DFT (PBEsol) predicts that an uncharged 180° domain wall in an NbOI2-type monolayer of TiOI2 (started between two chains, two walls per 2 cells) (remark: not checked against measurements; the wall may be at a saddle, and functionals differ widely) has a DW energy EDW (negative if the striped state is preferred) of 0.63 meV/Å and a max. polar off-centering between DWs divided by the monodomain value of 0.99.